Simulation summary

DFT (PBEsol) predicts that TlTi5S8 (space group C2/m) (-1.2% biaxial strain in the (001) plane) has a density of states within about 0.4 eV of the Fermi energy of 0.551 states/eV per atom, an elastic strain energy of 2.521 meV atom⁻¹ and a mean in-plane stress σ∥ (positive = tensile) of -1.823 GPa. SevenNet-l3i5 (machine-learned potential) predicts that InScO₃ (space group R32) has a single-crystal elastic constant C44 of 65.44 GPa, a Hill-averaged Poisson ratio of 0.326, a polycrystalline longitudinal sound velocity of 6.753 km/s, an isotropic aggregate VS of 3.433 km/s and an elastic-constant Debye temperature TD of 492.0 K.